DFT results

Compound; Space group; System; Functional; Result
CdGa₂GeAs₄; I4̄2m; -; LAK; theoretical band gap 0.8 eV
TiW₃; Immm; -; LAK; "density of states within about 0.2 eV of the Fermi level 0.725 states/eV per atom; mean Fermi velocity 4.347 10⁵ m/s"
In3AlPAs3; R3m; -1.5% uniaxial strain along [1-100]; DFT-HSE06; theoretical band gap 1.0 eV
As2OSe2; C2/m; -; rVV10; energy of formation -0.4 eV per atom